{"formula": "InGaZnO4 in a low-density amorphous state at 4.75 g/cm³", "case": "O atom (bonded to 2 Ga and 1 Zn; 3.68 Å from the defect) at an O vacancy holding two H (charge +2; as one H on metal and a hydroxyl; the missing O was bonded to 2 In and 1 Ga; nearest metals Ga at 1.7 Å, In at 2.0 Å, In at 2.4 Å, Ga at 3.3 Å and Zn at 3.8 Å)", "xc": "r²SCAN", "remark": "such values missed their lab check; a learned potential made the glass", "¹⁷O QCC (C_Q) [MHz]": 5.19, "ηQ": 0.57}